gaseous WO(NMe2)2 (name: bis(dimethylamido)oxotungsten) was studied in ωB97M-V//ωB97X-D3(BJ) (remark: not checked against measurements), where its vertical ionisation energy (VIE) equals 6.51 eV, its AIE equals 6.45 eV, its electron affinity E(optimized neutral) − E(optimized anion) equals 0.32 eV and its vertical photodetachment energy of the anion equals 1.08 eV. Within rev-vdW-DF2, the band of the antisymmetric Si-O stretch of O bonded to two Si (one mode per cell) at the reacting site after the step O-H* + SiMe3(NMe2) → O-SiMe3* + HNMe2 on OH/H-terminated Si(100)-(2×1) (one of each per dimer, all OH on the same side of the dimer row) (supercell cross-section 1.2 nm²) (remark: the product may have lower forms) is found to have an avg. bond length (stretching bonds) of 1.666 Å. Cl* on Rh(211) was studied in detailed balance with unit sticking on RPBE//rev-vdW-DF2 (remark: the same calculation in rev-vdW-DF2 missed its lab check on binding energies), where its base-10 logarithm of the desorption rate constant in s⁻¹ at 200 °C equals -21.6, its base-10 logarithm of the desorption rate constant in s⁻¹ at 300 °C equals -15.3 and its base-10 logarithm of the desorption rate constant in s⁻¹ at 400 °C equals -11.0. Within r2SCAN, the bcc Mo(110) / Os2Al3-type Os2Al3(110) junction (listed from the bottom up, matched at 13:3 surface cells, strained by up to 1.9%, each crystal's close-packed rows turned from the last one's by 2°) (remark: an idealized interface) is found to have a net Bader charge of the lower Mo normalized to interface area of 0.6 e/nm² and a net areal Bader charge of the upper Os2Al3 layer of -0.6 e/nm². YIr2Si2 [P4/nmm] (r2SCAN structure) was studied in r2SCAN + Boltzmann transport with a constant mean free path (remark: this method missed its lab check; so anisotropic that a polycrystal's value can lie far from the mean), where its single-band carrier concentration at 295 K from the absolute value of the mean R_H equals 2.22 ×10²² cm⁻³ and its Hall mobility per nanometre of carrier mean free path (T = 295 K) equals 1.80 cm² V⁻¹ s⁻¹. HfO2:Sr (Pca2₁, 3.12% cation-site substitution, 1.56% of O sites vacant for charge balance) ((111) thin film under -1% biaxial strain, one quasirandom Hf31SrO63 supercell) was studied in r2SCAN+rVV10 (remark: not checked against measurements), where its calculated electronic band gap (counting any defect levels) equals 4.17 eV. Within rev-vdW-DF2//r2SCAN+rVV10, the reaction H* + H* → H2(g) (recombinative desorption) at two top atoms that surface each other across a trough (Al-H and N-H) on AlN (10-10) surface, otherwise clean (periodic surface cell, 1.23 nm²) (remark: r2SCAN+rVV10 missed its lab check on barriers) is found to have a forward reaction barrier, E_a,fwd of 1.07 eV, a backward barrier from the adsorbed products of 0.02 eV and an E_a,overall incl. desorption (largest energy increase from any state to a later one) of 1.26 eV. A Ga atom (with a share of the trapped electrons; neighbours O at 1.85, 1.87 and 1.90 Å; nearest metal In at 2.65 Å; 1.79 Å from the defect) at an O vacancy (charge 0; the missing O was bonded to 3 In and 1 Ga; nearest metals In at 1.7 Å, Ga at 1.8 Å, In at 2.4 Å, In at 2.6 Å and Zn at 3.3 Å) in low-density amorphous InGaZnO4 (5.53 g/cm³) was studied in HSE06 ΔSCF on r2SCAN geometries (remark: not checked against measurements; a learned potential made the glass), where its core-electron binding energy shift ΔCEBE of Ga 2p from the Ga mean in the defect-free film equals -0.66 eV.